Simulation summary

With ωB97M-V without VV10//ωB97X-D3(BJ), we obtain for gaseous AlCpH2 (name: (cyclopentadienyl)dihydridoaluminium) (remark: not checked against measurements) an electronic contribution to the mean static polarizability of 11.9 Å³.
Calculations on O solute at the Σ9(114)[1-10] STGB in bcc W (minimum-energy interstitial configuration, one solute per 0.85 nm²) with r²SCAN (remark: this method missed its lab check) yield an impurity segregation energy, bulk W interstitial site as zero (negative = exothermic segregation) of -3.14 eV.
Calculations on polar orthorhombic (Pca21) ZrO2 with Al on 3.12% of the cation sites and F on 1.56% of the anion sites (stress-free, one quasi-random Zr31AlO63F cell, uniform polarization reversal with oxygen crossing the cation planes, through Pbcm) with LDA (remark: the same calculation in r2SCAN+rVV10 missed its lab check; real films switch at far lower fields) yield an intrinsic coercive field for forward switching, from the steepest slope of the energy path of 12.5 MV/cm and an intrinsic E$_{c}$ from the steepest slope of the path (backward) of 12.5 MV/cm.
With r2SCAN-D4/SMD//B3LYP-D4, we obtain for the aqueous cleavage of the Si-N bond of Si(NH2)3-NHSiH3 (a cluster model of silicon nitride) by water (helped by H3PO4) (3 further explicit waters, etchant at 1 mol/L, associative path) (remark: this method missed its lab check; probably overstates the barrier, as another protonated group would leave first; ωB97M-V's Si-N barriers are far below those from measured etch rates) a ΔG‡ at 25 °C (maximum rise in G from the reactants or any prior on- or off-path minimum) of 75.8 kJ mol⁻¹ and a log₁₀(k$_{TST}$/s⁻¹) per bond (25 °C, [etchant] = 1 M) of -0.5.